First-principles data

Compound & System & Functional & Remark & Result \\
\hline
Si vacancy with added 2 H near the interface of SiO2 on the polar faces of 4H-SiC & 0.7 Å into the 4H-SiC from interface 1, the Si face, (0001), of 4H-SiC against SiO2 & HSE06 & one site in one model; the defect moves or rebonds away from this site; includes a wider rearrangement of the stack; the passivant doesn't stay bonded at the defect; its depth differs with its charge; not checked against measurements & binding energy of 2 H relative to free atoms (positive = bound), in charge state +2 before and after 2.85 eV; binding energy (positive if bound) relative to 2 free H atoms (Fermi level at the VBM of 4H-SiC) 4.51 eV \\
complex of one indium vacancy and 2 hydrogen atoms near the a-HfO$_{2}$/a-In$_{2}$O$_{3}$ interface & 0.8 Å into the amorphous In2O3 from interface 1 & r2SCAN & one site in one model; includes a wider rearrangement of the stack; not checked against measurements & binding energy against dissociation into 2 free H atoms (positive = bound), at E$_{F}$ = E$_{V}$ of amorphous In$_{2}$O$_{3}$ 9.21 eV \\
oxygen vacancy with 2 incorporated hydrogen atoms near the interface of monoclinic HfO$_{2}$(001) on amorphous SiO$_{2}$ & 6.2 Å into the amorphous SiO2 from interface 1 & r2SCAN & one site in one model; its depth differs with its charge; not checked against measurements & binding energy of 2 H relative to free atoms (positive = bound), in charge state +1 before and after 4.40 eV \\
V_O + 2H defect close to the orthorhombic Hf$_{0.5}$Zr$_{0.5}$O$_{2}$(100)/amorphous SiO$_{2}$ interface & 5.7 Å into the amorphous SiO2 from interface 1 & HSE06 & one site in one model; includes a wider rearrangement of the stack; the passivant doesn't stay bonded at the defect; not checked against measurements & binding energy (positive if bound) relative to 2 free H atoms (Fermi level at the VBM of orthorhombic Hf0.5Zr0.5O2) 7.73 eV \\
complex of one oxygen vacancy and 2 hydrogen atoms near the a-La$_{2}$O$_{3}$/a-SiO$_{2}$ interface & 0.5 Å into the amorphous La2O3 from interface 1 & r2SCAN & one site in one model; not checked against measurements & binding energy of 2 H relative to free atoms (positive = bound), in charge state +1 before and after 5.15 eV \\
Si vacancy with added 2 H near the interface of HfO2/SiO2 on Si(001) & 3.0 Å into the Si from interface 1, the upper (001) face of Si against SiO2 & r2SCAN & one site in one model; not checked against measurements & binding energy of 2 H relative to free atoms (positive = bound), in charge state -2 before and after 5.81 eV; energy to remove 2 H atoms to the free-atom limit, Fermi level at the bottom of the Si conduction band 6.06 eV \\
normal Si-Si bond with 2 extra H atoms near the interface of SiO$_{2}$ on the (001) face of Si$_{0.5}$Ge$_{0.5}$ strained to Si & 1.6 Å into the Si0.5Ge0.5 from interface 1 & HISS & one site in one model; includes a wider rearrangement of the stack; its depth differs with its charge; not checked against measurements & binding energy of 2 H relative to free atoms (positive = bound), in charge state 0 before and after 4.51 eV; E$_{b}$ relative to 2 isolated H atoms (E$_{b}$ > 0 if bound), E$_{F}$ at the valence band maximum of Si$_{0.5}$Ge$_{0.5}$ 4.51 eV; binding energy w.r.t. 2 gas-phase H atoms (positive when bound), mid-gap Fermi level of Si$_{0.5}$Ge$_{0.5}$ 4.51 eV; binding energy relative to 2 atomic H (positive if bound), E$_{F}$ = E$_{VBM}$ + E$_{g}$ of Si$_{0.5}$Ge$_{0.5}$ 4.51 eV \\
an O vacancy with added 2 H near the interface of amorphous SiO2 on amorphous InGaZnO4 & 3.1 Å into the amorphous InGaZnO4 from interface 2 & r2SCAN & one site in one model; a lower structure may be missing; the passivant doesn't stay bonded at the defect; an unsure charge correction; not checked against measurements & binding energy against dissociation into 2 free H atoms (positive = bound), at E$_{F}$ = E$_{V}$ of amorphous InGaZnO$_{4}$ 8.67 eV; passivation energy gain relative to 2 free H atoms (positive = bound), for a midgap Fermi level in a-InGaZnO$_{4}$ 7.16 eV \\
Ga vacancy with added 2 H near the interface of Si3N4 on the polar faces of Al0.25Ga0.75N & 3.2 Å into the Al0.25Ga0.75N from interface 1, the metal face, (0001), of Al0.25Ga0.75N against Si3N4 & HSE06 & one site in one model; not checked against measurements & binding energy of 2 H relative to free atoms (positive = bound), in charge state 0 before and after 9.65 eV; binding energy of 2 H relative to free atoms (positive = bound), in charge state -1 before and after 9.74 eV; binding energy w.r.t. 2 gas-phase H atoms (positive when bound), mid-gap Fermi level of Al$_{0.25}$Ga$_{0.75}$N 9.74 eV; binding energy relative to 2 atomic H (positive if bound), E$_{F}$ = E$_{VBM}$ + E$_{g}$ of Al$_{0.25}$Ga$_{0.75}$N 6.59 eV \\
O vacancy with added 2 H near the interface of SiO2 on Si(001) (model 2) & 0.8 Å into the Si from interface 1 & HISS & one site in one model; not checked against measurements & binding energy of 2 H relative to free atoms (positive = bound), in charge state 0 before and after 4.68 eV; E$_{bind}$ (positive = bound) referenced to 2 H atoms in vacuum, E$_{F}$ = E$_{V}$ of Si 4.68 eV; energy released on binding 2 free H atoms, E$_{F}$ at mid-gap of Si 4.68 eV; energy to remove 2 H atoms to the free-atom limit, Fermi level at the bottom of the Si conduction band 4.68 eV \\
O vacancy with 2 H atoms added near the interface between amorphous Al$_{2}$O$_{3}$ and β-Ga$_{2}$O$_{3}$($\bar{2}$01) & 3.3 Å into the β-Ga2O3 from interface 1 & HSE06 & one site in one model; not checked against measurements & binding energy of 2 H relative to free atoms (positive = bound), in charge state +1 before and after 3.57 eV; binding energy of 2 H relative to free atoms (positive = bound), in charge state 0 before and after 3.90 eV; binding energy (positive if bound) relative to 2 free H atoms (Fermi level at the CBM of β-Ga2O3) 3.90 eV \\
Si vacancy plus 2 H atoms near the interface of Si$_{2}$N$_{2}$O on an Si(001) substrate & 3.5 Å into the Si from interface 1 & HISS & one site in one model; a nearby site is lower; a lower state of another sort isn't counted; a broken-symmetry spin state; an unsure charge correction; not checked against measurements & binding energy of 2 H relative to free atoms (positive = bound), in charge state +2 before and after 8.38 eV \\